First-principles data

With rev-vdW-DF2//r²SCAN+rVV10, we obtain for the reaction O(g) → O(surface) on initially bare InP(110), after adsorbing 2.0 O per nm² (1.47 nm² cell) (remark: r2SCAN+rVV10 missed its lab check on metals; a rebuilt layer, which a real surface needn't reach) an average ΔE of reaction over the coverage range from zero to the present coverage of -5.87 eV. Calculations on the reaction H(surface) + 1/2 Cl2(g) → Cl(surface) + 1/2 H2(g) on H-capped 4H-SiC(0001) with 6.1 H per nm² swapped for Cl (one H on every top Si before exchange) (0.98 nm² cell) with r²SCAN+rVV10 (remark: this method missed its lab check on metals; on the hexagonally stacked one of this polytype's two terraces) yield an average ΔE of reaction over the coverage range from zero to the present coverage of -1.83 eV. Calculations on the reaction H2O(g) → O(surface) + H2(g) on originally adsorbate-free NiSi(010) (space group setting Pnma, shortest cell edge b) after an uptake of 21.3 O atoms/nm² (1.13 nm² cell) with rev-vdW-DF2//r²SCAN+rVV10 (remark: not checked against measurements; a rebuilt layer, which a real surface needn't reach; the starting surface has a lower form) yield an average ΔE of reaction over the coverage range from zero to the present coverage of -1.41 eV. Calculations on the reaction OH(surface) + HBr(g) → Br(surface) + H2O(g) on hydroxylated bixbyite Y2O3(111), with 3.1 bridging OH per nm², after replacing 1.0 OH per nm² by Br (1.94 nm² cell) with RPBE//r²SCAN+rVV10 (remark: not checked against measurements) yield an average ΔE of reaction over the coverage range from zero to the present coverage of -0.99 eV and an interval-averaged reaction energy (coverage from 0.5/nm² to the current coverage) of -0.97 eV. With r²SCAN+rVV10, we obtain for the reaction N(surface) + 3 HF(g) → 3 F(surface) + NH3(g) on GaN(0001) slab with F at three per four uppermost Ga atoms, after 3.8 N per nm² were each swapped for 3 F (1.05 nm² cell) (remark: not checked against measurements; a rebuilt layer, which a real surface needn't reach; the polar slab has an unscreened field) an average ΔE of reaction over the coverage range from zero to the present coverage of -2.95 eV and an interval-averaged reaction energy (coverage from 2.9/nm² to the current coverage) of -2.62 eV. Calculations on the reaction 1/2 F2(g) → F(surface) on F/Ag(111) with 4.6 F atoms nm⁻² adsorbed on the originally clean surface (0.86 nm² cell) with r²SCAN+rVV10 (remark: this method missed its lab check) yield an average ΔE of reaction over the coverage range from zero to the present coverage of -2.88 eV and an interval-averaged reaction energy (coverage from 3.5/nm² to the current coverage) of -2.84 eV. With rev-vdW-DF2//r²SCAN+rVV10, we obtain for the reaction O(surface) + 1/2 S2(g) → S(surface) + 1/2 O2(g) on initially bare rutile GeO2(110), after replacing 5.6 O per nm² by S (1.07 nm² cell) (remark: not checked against measurements; a rebuilt layer, which a real surface needn't reach; sensitive to the slab's thickness) an average ΔE of reaction over the coverage range from zero to the present coverage of 1.63 eV. Calculations on the reaction S(g) → S(surface) on S/Al(100) with 18.9 S atoms nm⁻² adsorbed on the originally clean surface (1.27 nm² cell) with r²SCAN+rVV10 (remark: this method missed its lab check; a rebuilt layer, which a real surface needn't reach) yield an average ΔE of reaction over the coverage range from zero to the present coverage of -5.12 eV. With RPBE//r²SCAN+rVV10, we obtain for the reaction N(surface) + 2 H2O(g) → 2 O(surface) + NH3(g) + 1/2 H2(g) on ZrN(100) from a bare start, with 7.2 N per nm² substituted, each by 2 O (0.84 nm² cell) (remark: not checked against measurements; a rebuilt layer, which a real surface needn't reach) an average ΔE of reaction over the coverage range from zero to the present coverage of -2.50 eV and an interval-averaged reaction energy (coverage from 4.8/nm² to the current coverage) of -3.51 eV. Calculations on the reaction HCl(g) → HCl(surface, split or whole) on Ge(100)-(2×1), with one H on each dimer atom, after adsorbing 3.1 HCl per nm² (1.28 nm² cell) with HSE06//r²SCAN+rVV10 (remark: r2SCAN+rVV10 missed its lab check on metals; a rebuilt layer, which a real surface needn't reach) yield an average ΔE of reaction over the coverage range from zero to the present coverage of -0.29 eV and an interval-averaged reaction energy (coverage from 2.3/nm² to the current coverage) of -0.08 eV. With rev-vdW-DF2//r²SCAN+rVV10, we obtain for the reaction NH2(surface) + HBr(g) → Br(surface) + NH3(g) on β-Si3N4(10-10) with 4.5 NH2 and 4.5 NH per nm², after Br-for-NH2 exchange at 1.5 per nm² (1.32 nm² cell) (remark: not checked against measurements) an average ΔE of reaction over the coverage range from zero to the present coverage of -0.16 eV and an interval-averaged reaction energy (coverage from 0.8/nm² to the current coverage) of -0.10 eV. With RPA@PBEsol//r²SCAN+rVV10, we obtain for the reaction O(surface) + 2 HCl(g) → 2 Cl(surface) + H2O(g) on siloxane-bridged (0001) surface of α-quartz SiO2, initially bare, after substitution of 2 Cl for each of 1.4 O atoms per nm² (1.44 nm² cell) (remark: not checked against measurements; a rebuilt layer, which a real surface needn't reach) an average ΔE of reaction over the coverage range from zero to the present coverage of 0.26 eV. With RPBE//r²SCAN+rVV10, we obtain for the reaction O(surface) + 1/2 S2(g) → S(surface) + 1/2 O2(g) on initially bare MgO(100) after substitution of 11.4 O/nm² by S (1.41 nm² cell) (remark: not checked against measurements; a rebuilt layer, which a real surface needn't reach; the slab may be too thin) an average ΔE of reaction over the coverage range from zero to the present coverage of 2.19 eV. With RPBE//r²SCAN+rVV10, we obtain for the reaction 1/2 F2(g) → F(surface) on initially bare Nb(110), after adsorbing 6.5 F per nm² (0.92 nm² cell) (remark: r2SCAN+rVV10 missed its lab check) an average ΔE of reaction over the coverage range from zero to the present coverage of -4.40 eV and an interval-averaged reaction energy (coverage from 4.3/nm² to the current coverage) of -4.44 eV. With RPBE//r²SCAN+rVV10, we obtain for the reaction NH3(g) → N(surface) + 3/2 H2(g) on N/Ir(100) with 0.9 N atoms nm⁻² adsorbed on the originally clean surface (1.18 nm² cell) (remark: r2SCAN+rVV10 missed its lab check) an average ΔE of reaction over the coverage range from zero to the present coverage of 1.00 eV.